Calculations on RhAl (rhodium aluminide) in Pm-3m ([110] tensile deformation with full transverse and shear relaxation) with r2SCAN meta-GGA (remark: not checked against measurements; approximate; only a few wavevectors were tested) yield a Cauchy stress at the first lattice instability (elastic type) of 19.1 GPa and a critical engineering tensile strain εc for the first lattice instability of 7.5 %.
With r2SCAN meta-GGA, we obtain for BN (boron nitride) in P63mc (wurtzite, (0001)[1-100] shear, all other stress components relaxed) (remark: not checked against measurements; approximate; only a few wavevectors were tested) a Cauchy stress at the first lattice instability (elastic type) of 72.3 GPa and an engineering shear strain γ at first instability of 27.6 %.
With r2SCAN meta-GGA, we obtain for RuSi (ruthenium monosilicide) in Pm-3m (under uniaxial strain perpendicular to (110), in-plane lattice parameters fixed) (remark: not checked against measurements; approximate; only a few wavevectors were tested) a critical true stress σc (phonon instability occurs first) of 22.7 GPa and a critical engineering tensile strain εc for the first lattice instability of 7.1 %.
Calculations on CdTe (cadmium telluride) in F-43m (pure shear stress on the (111) plane in the [-1-12] direction) with r2SCAN meta-GGA (remark: not checked against measurements; approximate; only a few wavevectors were tested) yield a Cauchy stress at the first lattice instability (elastic type) of 3.51 GPa and an engineering shear strain γ at first instability of 26.2 %.